Simulation summary

alpha-Pd3Nb, In on the Nb site (InNb), sublattice concentration 1/9 by r²SCAN → D(E) averaged from about 0.4 eV below to about 0.4 eV above EF 0.460 states/eV per atom
SnGe9 [I-4m2, No. 119] by LDA → D(E) averaged from about 0.4 eV below to about 0.4 eV above EF 0.039 states/eV per atom